Q: What does ωB97X-D3(BJ) give for gaseous LaCl2(OtBu)⁻ (doublet, anion of: (tert-butoxo)dichlorolanthanum)?
A: The r(La-Cl) (center to ligand) is 2.690 angstrom, the R_La–O is 2.181 angstrom, the θ_Cl-La-Cl is 115 deg, the minimum Cl-La-O angle is 109 deg and the widest angle at lanthanum between La–Cl and La–O bonds is 110 deg.